Relaxed structures from a DFT study of the aqueous cleavage of the Cd-Te bond of Cd(OH)(H2O)2-TeH (a cluster model of CdTe) by HBr; 3 further explicit waters, its parts already together

They can include metastable forms and fragments. Learned potentials proposed many of the starting structures.

The reactants' complex (1 Br, 1 Cd, 13 H, 6 O and 1 Te atoms, singlet), relaxed in B3LYP-D4 in a continuum of water:
22
pbc="F F F"
O 0.377 -0.331 1.968
Cd 0.659 1.741 0.956
O -1.359 1.493 -0.166
O 1.816 0.784 -0.805
Te 1.459 3.984 2.255
Br -0.869 -2.723 -1.618
O -2.079 -0.949 0.889
O 1.79 -1.808 0.118
O -0.332 0.418 -2.486
H -0.541 -0.613 1.74
H -1.781 0.69 0.221
H -1.112 1.216 -1.08
H 1.978 -0.149 -0.529
H 1.158 0.707 -1.536
H 0.081 3.978 3.194
H 1.07 -2.215 -0.42
H -2.899 -1.286 1.282
H -1.844 -1.576 0.164
H 2.479 -2.486 0.201
H 0.95 -0.947 1.453
H -0.528 -0.542 -2.375
H -0.473 0.614 -3.425

The products' complex (1 Br, 1 Cd, 13 H, 6 O and 1 Te atoms, singlet), relaxed in B3LYP-D4 in a continuum of water:
22
pbc="F F F"
O -1.464 0.718 0.175
Cd -0.84 -0.677 -1.545
O -1.773 -2.326 -0.104
O 0.347 1.19 -2.427
Te -0.594 -1.266 3.098
Br -2.042 -1.393 -3.714
O 1.905 0.359 1.156
O 0.652 2.45 -0.042
O 1.268 -1.335 -0.877
H -0.828 1.473 0.182
H -1.529 -2.107 0.828
H -1.404 -3.209 -0.264
H -0.191 1.698 -3.053
H 0.516 1.796 -1.665
H -1.708 -0.209 3.752
H 2.779 0.327 1.577
H 1.267 0.049 1.842
H -1.281 0.229 1.012
H 1.253 1.851 0.464
H 0.842 3.356 0.244
H 1.574 -0.747 -0.138
H 1.25 -2.23 -0.5

An intermediate (1 Br, 1 Cd, 13 H, 6 O and 1 Te atoms, singlet), relaxed in B3LYP-D4 in a continuum of water:
22
pbc="F F F"
O -1.583 0.424 -0.683
Cd 0.483 1.42 -1.208
O -1.444 1.461 1.894
O 1.795 -0.143 -0.045
Te 0.725 3.822 0.102
Br 0.701 0.569 -3.688
O -0.933 -2.183 -0.154
O 1.34 -2.21 -1.831
O 0.146 -0.78 2.045
H 1.208 -1.629 -2.607
H -2.106 1.784 2.526
H -0.91 2.243 1.638
H 1.288 -0.374 0.773
H 1.79 -0.965 -0.586
H -0.556 4.483 -0.735
H 0.45 -1.014 2.934
H -1.42 -0.548 -0.567
H -0.161 -2.315 -0.744
H -0.431 0.014 2.147
H 1.91 -2.934 -2.134
H -0.546 -1.884 0.696
H -1.748 0.757 0.228

The products' complex (1 Br, 1 Cd, 13 H, 6 O and 1 Te atoms, singlet), relaxed in B3LYP-D4 in a continuum of water:
22
pbc="F F F"
O -1.351 0.932 0.512
Cd -0.293 -0.494 -1.08
O -1.257 -2.322 0.1
O 1.158 1.314 -1.614
Te -0.741 -1.413 3.508
Br -1.977 -0.353 -3.093
O 1.243 -1.977 -2.182
O 0.553 2.94 0.527
O 1.318 -0.775 0.654
H -0.741 1.698 0.627
H -1.205 -2.115 1.067
H -2.206 -2.414 -0.087
H 0.921 1.742 -2.451
H 1.013 1.998 -0.917
H -1.686 -0.035 3.529
H 1.617 -2.611 -1.548
H 0.809 -2.526 -2.856
H -1.317 0.45 1.359
H 1.187 2.941 1.262
H 0.295 3.868 0.41
H 1.839 0.035 0.772
H 0.819 -0.882 1.501

The reactants' complex (1 Br, 1 Cd, 13 H, 6 O and 1 Te atoms, singlet), relaxed in B3LYP-D4 in a continuum of water:
22
pbc="F F F"
O 1.569 1.981 -0.738
Cd 1.424 0.112 0.819
O 0.996 -1.076 -1.147
O 0.441 -1.903 1.796
Te 3.782 0.337 2.194
Br -2.8 -1.497 1.258
O -1.103 2.013 -1.304
O -0.658 1.068 1.241
O -1.629 -0.637 -1.699
H 0.662 2.09 -1.11
H 1.115 -2.026 -0.994
H -2.062 -1.077 -2.448
H 0.044 -0.969 -1.403
H -0.539 -1.886 1.685
H 3.535 -1.115 2.976
H 0.586 -1.907 2.755
H -1.723 2.668 -1.657
H 2.132 1.737 -1.489
H -1.338 0.364 1.343
H -0.924 1.549 0.421
H -2.099 -0.952 -0.89
H -1.411 1.127 -1.61
